First-principles data

## Ag6Si2O7 (space group P2/c, No. 13)
G0W0@r²SCAN, with spin-orbit coupling where it matters, at 300 K results
density-of-states mass of the electrons by G0W0: 0.54 mₑ